First-principles data

Calculations on AlCl3/γ-TiAl(110) (Al-terminated) with RPBE//rev-vdW-DF2 (remark: the same calculation in rev-vdW-DF2 missed its lab check on binding energies) yield a Gibbs free energy change on adsorption (harmonic) at 200 °C and 10 Pa of 0.04 eV, a Gibbs free energy change on adsorption (harmonic) at 300 °C and 10 Pa of 0.28 eV and a Gibbs free energy change on adsorption (harmonic) at 400 °C and 10 Pa of 0.53 eV.
Calculations on isopropoxodimethylaluminium adsorbed on a full inhibitor layer of butanethiol (bound by BuSH → C4H9S* + ½ H2; 6.1 per nm²) on clean copper (111) surface (supercell area 1.48 nm², p_gas = 10 Pa) with transition-state theory on r2SCAN+rVV10 (remark: not checked against measurements; with estimated vibrations) yield a base-10 logarithm of the equilibrium fractional coverage of the intact adsorbate at 250 °C, without reactions of -10.7.
With RPBE//rev-vdW-DF2, we obtain for the reaction AlFI* → AlF* + I* on Al/Ni-terminated NiAl(110) (remark: this method puts whole depositions too far uphill) a reaction energy at infinite separation of the adsorbed species of 0.07 eV.
With HSE06 hybrid DFT, we obtain for Cl on O's site in amorphous InGaZnO4 (cooled at 270 K/ps) (at an O site originally bonded to Ga at 1.87 Å, Zn at 2.03 Å, Zn at 2.05 Å, In at 2.26 Å, Fermi level at the conduction band minimum, against ½Cl2 and ½O2) (remark: a learned potential made the glass; not checked against measurements; one site in one model; in a larger cell the conduction band may take its electrons; includes a lasting rearrangement of the glass) a ΔEf (charge -1) of 2.32 eV.
With LAK on r2SCAN geometries, we obtain for an In atom (neighbours O at 2.09, 2.11, 2.13, 2.21 and 2.32 Å; nearest metal In at 2.99 Å; 1.93 Å from the defect) at an O vacancy holding one H (charge 0; as H on metal; the missing O was bonded to 2 In, 1 Ga and 1 Zn; nearest metals In at 1.9 Å, In at 2.0 Å, In at 2.6 Å, In at 2.8 Å and Ga at 3.4 Å) in amorphous mixed oxide of indium, gallium and zinc in the atomic proportions 2:3:1 (remark: not checked against measurements; a learned potential made the glass; the isotropic part lacks core polarization; this form is never the stable one in HSE06) an isotropic hyperfine constant A_iso of ¹¹⁵In of 768 MHz, a smallest-magnitude principal value of the ¹¹⁵In hyperfine tensor of 718 MHz, a principal hyperfine parameter Aii of ¹¹⁵In (second largest in magnitude) of 719 MHz and a largest-magnitude eigenvalue of the In-115 hyperfine matrix of 866 MHz.
Calculations on the Si-Si bond oxidation step with HO2⁻(aq) for SiF2-Si on a (100)-like edge of a ten-atom cage cluster cut from bulk Si and terminated with H (extra explicit H2O: 3, etchant: 1 mol/L, reaction type: multistep oxidation) with PBE0-D3(BJ)/SMD//B3LYP-D4 (remark: this method missed its lab check; no saddle was found, so a constrained structure stands in for it) yield an activation free energy from the separated reactants to the first transition state (Si–O bond formation) at 25 °C of 35.0 kJ mol⁻¹.
With PBEsol + Boltzmann transport with a constant mean free path, we obtain for hexagonal Nb5Ge3 [P63/mcm] (crystal structure from r2SCAN) (remark: the same calculation in r2SCAN missed its lab check; the mean Hall coefficient's sign depends on the scattering that is assumed) an ordinary RH (B ∥ a, B → 0, 295 K) of 9.52 ×10⁻¹⁰ m³/C, a low-field ordinary Hall coefficient RH at 295 K for B ∥ c of -5.57 ×10⁻¹⁰ m³/C and an orientation-averaged normal Hall coefficient at 295 K (low field, negative for n-type conduction) of 4.49 ×10⁻¹⁰ m³/C.
Calculations on gaseous Al(NCO)2 (name: bis(isocyanato)aluminium) with binary-encounter-Bethe (BEB) theory on Hartree-Fock orbitals with an ωB97M-V threshold (remark: not checked against measurements) yield a maximum total electron-impact ionization cross section of 10.5 Å² and an energy of the electron-impact ionisation cross-section maximum of 86 eV.
Calculations on the reaction [CH3S]* + MoCl5 → Cl* + [CH3S]MoCl4 at a full inhibitor layer of methanethiol (bound by MeSH → CH3S* + ½ H2; 6.2 per nm²) on clean (100) surface of TiN (in-plane cell area 1.78 nm²) with rev-vdW-DF2//r2SCAN+rVV10 (remark: not checked against measurements; from a constrained structure, not a true saddle; its electronic state is in doubt; the adsorbed precursor is ionized, so this holds only at about one per cell) yield a reaction barrier from the adsorbed state of 1.01 eV.
Calculations on a nearest-neighbor Si_Al–H_i pair in sapphire (Al2O3) (charge -1, C3 symmetry, local vibrational mode: the 2nd highest of 2, a bend or wag of H across its bonds to Si and Al, 2-fold degenerate) with r2SCAN meta-GGA yield a harmonic vibrational frequency of 1320 1/cm, a wavenumber ν̃ in the harmonic approximation from the smaller displacement set of the XC functional comparison of 1322 1/cm and an ω_harm (defect H → D) of 967 1/cm.
With r2SCAN+rVV10//rev-vdW-DF2, we obtain for MoO(NH3)Cl2 on Mo/N-terminated β-Mo2N(001) (remark: the same calculation in rev-vdW-DF2 missed its lab check; some starts fell apart, so it may be short-lived) a ΔE_form, energy zero set by solid Mo and HCl, NH3, H2O and H2 gases of -5.62 eV.
With HSE06 + Boltzmann transport with a constant mean free path, we obtain for Pd5Bi2 [C2/m] (r2SCAN structure, axes b < c < a) (remark: the same calculation in r2SCAN missed its lab check) an orientation-averaged normal Hall coefficient at 295 K (low field, negative for n-type conduction) of 0.506 ×10⁻¹⁰ m³/C.
With rev-vdW-DF2, we obtain for RhCl(ads) on CO-precovered Rh(111) with a CO areal density of 6.0 × 10^14 cm⁻² (slab cell with a surface area of 1.01 nm²) (remark: this method missed its lab check on clean surfaces) a formation energy relative to Rh(s), HCl(g) and H2(g) of 0.13 eV and a ΔΔE_ads vs. clean surface (positive = weaker binding) of -0.10 eV.
Calculations on the reaction [C3H8N]* + HfCl4 → Cl* + [C3H8N]HfCl3* at a full inhibitor layer of trimethylamine (bound by NMe3 → C3H8N* + ½ H2; 3.2 per nm²) on clean ruthenium (0001) surface (in-plane cell area 1.57 nm²) with optB88-vdW//r2SCAN+rVV10 (remark: not checked against measurements) yield a ΔE, separated reactants → adsorbed products of -0.96 eV.
With TASK on r2SCAN geometries, we obtain for Si3Ge (P-4m2) at a substitutional Al doping level of 1.5×10²¹/cm³ (4.17% of Si positions) (ordered alloy, periodic array of neutral dopants, site beside 2 Si and 2 Ge, at the undoped r2SCAN lattice, site symmetry mm2, no spin-orbit coupling) (remark: not checked against measurements; another form is close in energy, and other methods may prefer it) a Fermi level position below the valence band maximum of 0.434 eV and a depth of EF below the CB edge of 1.098 eV.
With r2SCAN meta-GGA, we obtain for Mo-terminated A15 Mo3Al(100) with a flat, clean surface ((1×1) surface cell) (remark: not checked against measurements) a fraction of electrons undergoing interband reflection of 0.19.
Calculations on an O atom (bonded to 3 In and 1 Zn at 2.03 to 2.55 Å) in amorphous mixed oxide of indium, gallium and zinc in the atomic proportions 3:1:2 (melt-quench model no. 1, without defects) with HSE06 on r2SCAN geometries (remark: such values missed their lab check; a learned potential made the glass) yield an oxygen-17 quadrupolar coupling C_Q of 1.74 MHz.
Calculations on interstitial Mo in amorphous Ta2O5 (charge state q = +6, electron chemical potential at midgap, average over the cells' most stable sites) with HSE06 on r2SCAN geometries (remark: not checked against measurements; a learned potential made the glass) yield a solution energy relative to an isolated Mo atom of -7.81 eV.
With r2SCAN+rVV10, we obtain for polar orthorhombic (Pca21) Hf0.5Zr0.5O2 with Lu on 12.5% of the cation sites and Ta on 12.5% of the cation sites (stress-free, one quasi-random Hf12Zr12Lu4Ta4O64 cell) a density ρ of 8.794 g/cm^3 and an effective polar phonon wavenumber of 303 1/cm.
Calculations on an O vacancy near the interface of orthorhombic Hf0.5Zr0.5O2(100) on amorphous SiO2 (1.8 Å into the amorphous SiO2 from interface 1, total charge 0, reaction: Si-Si + H2 → Si-H + H-Si) with HSE06 hybrid DFT (remark: one path at one site in one model; may include a change elsewhere in the stack; the products have a lower arrangement; not checked against measurements) yield an activation energy of the reverse reaction of 2.09 eV and a reaction energy, ΔE of 0.27 eV.
Calculations on gaseous Ga(NMe2) (name: (dimethylamido)gallium) with ωB97X-D3(BJ) yield a ZPE of 2.216 eV.
With r2SCAN+rVV10, we obtain for the ligand transfer F* + AlCl(CH3)2 → CH3* + AlFCl(CH3), which hands CH3 to a top Ga atom (originally bonded to 3 F and 2 O; already with 1 CH3 in place of as many F) on β-Ga2O3(010) slab with a fluorinated surface holding 11.6 F per nm² (1.37 nm² slab cell) (remark: the surface is metastable, as it has a lower form) a C-Ga separation at the saddle point (bond formed in the reaction) of 2.04 Å, an Al-F separation at the saddle point (bond formed in the reaction) of 1.75 Å, an interatomic Al-C distance in the activated complex (bond cleaved by the reaction) of 2.37 Å and a lower bound on ν‡, the imaginary frequency at the saddle point of 60 1/cm.
With ωB97M-V//ωB97X-D3(BJ), we obtain for the gas-phase reaction Ru(tmm)(CO)2 + Si(OH)(NH2)3 → RuH(OSi(NH2)3)(tmm)(CO)2 (second reactant: a molecular model of a silanol on nitride; surface modeled: silicon nitride; tmm: trimethylenemethane) (remark: not checked against measurements; the saddle lies below the product) an activation enthalpy at 298 K relative to the separated reactants on the singlet surface of 85.9 kJ mol⁻¹.
With r2SCAN+rVV10 with PBEsol's Born charges and ε∞, we obtain for oxygen-deficient Al-doped rutile TiO2 (2 Ti-site Al and 1 O vacancy in 16 f.u.) (P1 configuration, lowest in energy of those found, (101) film with biaxial strain η = +1%, ideal rutile setting, single domain at T = 0 K and constant strain) (remark: this method missed its lab check; the rutile cell can't hold a distortion that may lower it; functionals disagree over twofold along one direction; for one orientation of the dopants; the cell is polar, so this may be a frozen ferroelectric's response; undoped rutile TiO2 comes out much too soft) a lowest eigenvalue of ε(0) of 70.0, a second-largest principal static dielectric constant of 151 and a maximum principal static relative permittivity of 377.
Calculations on interstitial O in amorphous In-Ga-Zn oxide (In:Ga:Zn = 2:1:1) (at a site where it rests at charge 0 as a peroxide ion, with O bonded to In at 2.12 Å, In at 2.22 Å, and O bonded to Zn at 2.01 Å, In at 2.16 Å) with HISS (remark: a learned potential made the glass; not checked against measurements, and a related check on crystals missed; one site in one model) yield a charge-state transition level (2-/0) under the CBM of 0.86 eV and a charge-state transition level (2-/0) referenced to the VBM of 2.31 eV.
With r2SCAN meta-GGA, we obtain for K on Zn's site in B4 ZnO (charge -1) (remark: such values missed their lab check, which had only other elements) an initial-state Zn 2p core-level binding energy shift relative to the pristine crystal for an atom 3.2 Å from the defect center of -0.35 eV, a mean Zn 2p BE shift vs. defect-free bulk in the initial-state approximation (7 atoms 3.3 Å from the defect centre, lower-valued of 2 groups at this distance) of -0.45 eV, an initial-state ΔEB(Zn 2p) w.r.t. perfect crystal (avg. of 2 atoms at r = 3.3 Å from defect center, higher-valued of 2 site types at this r) of -0.36 eV and an initial-state Zn 2p core-level binding energy shift relative to the pristine crystal for an atom 5.0 Å from the defect center of -0.48 eV.
With rev-vdW-DF2, we obtain for alpha-ZnP2 (remark: not checked against measurements) a formation free energy at 200 °C with harmonic phonons, referenced to solid Zn and black phosphorus of -0.227 eV/atom, a formation free energy at 300 °C with harmonic phonons, referenced to solid Zn and black phosphorus of -0.222 eV/atom and a formation free energy at 400 °C with harmonic phonons, referenced to solid Zn and black phosphorus of -0.217 eV/atom.
With DFT-LDA, we obtain for polar orthorhombic (Pca21) Hf0.5Zr0.5O2 with Ti on 6.25% of the cation sites ((001) layer under equibiaxial strain of -2%, one Hf15Zr15Ti2O64 special quasi-random cell, domain-wall-free switching with interchange of spacer and polar sublayers) (remark: the same calculation in r2SCAN+rVV10 missed its lab check; real films switch at far lower fields) an intrinsic coercive field from the maximum slope of the switching path, forward of 15.1 MV/cm and an intrinsic coercive field from the maximum slope of the switching path, backward of 15.4 MV/cm.
Calculations on the reaction Hf* + 4 Hhfac(g) → Hf vacancy holding 4 H + Hf(hfac)4(g) at a top Hf atom (originally bonded to 6 O) on clean (-111)-oriented slab of monoclinic HfO2 (1.31 nm² slab cell) with ωB97M-V//r2SCAN+rVV10 (remark: r2SCAN+rVV10 missed its lab check on which materials etch) yield a net reaction energy per atom removed of -3.19 eV.
Calculations on a nearest-neighbor Ca_Ga–V_N pair in wurtzite GaN [P63mc] (total magnetic moment 0 μB for q = +2 and 1 μB for q = +1) with DD-r2SCAN (remark: such values missed their lab check) yield a Franck–Condon relaxation energy in charge state +2 after a vertical transition from charge state +1 of 0.84 eV, a Huang–Rhys factor in charge state +2, starting from the geometry of charge state +1 of 37, an accepting-mode phonon energy ħΩ for charge state +2, along the +2/+1 configuration coordinate of 20 meV, a Franck–Condon relaxation energy in charge state +1 after a vertical transition from charge state +2 of 0.93 eV, a Huang–Rhys factor in charge state +1, starting from the geometry of charge state +2 of 38 and an accepting-mode phonon energy ħΩ for charge state +1, along the +2/+1 configuration coordinate of 22 meV.
Calculations on the gas-phase dissociation Fe(CO)3 → Fe(CO)2 + CO with B2GP-PLYP-D3(BJ)//ωB97X-D3(BJ) (remark: not checked against measurements; spin-contaminated) yield an energy required to break the bond at T = 0 K of 1.34 eV.
With a collision-limit estimate on ωB97M-V//PBE0-D3(BJ), we obtain for the gas-phase reaction Ta(NEt)Et3 → Ta(NEt)Et2 + Et (remark: not checked against measurements) an upper-bound log10 k(p→∞) at 200 °C, with k in s⁻¹ of -14.9, an upper-bound log10 k(p→∞) at 300 °C, with k in s⁻¹ of -8.9 and an upper-bound log10 k(p→∞) at 400 °C, with k in s⁻¹ of -4.7.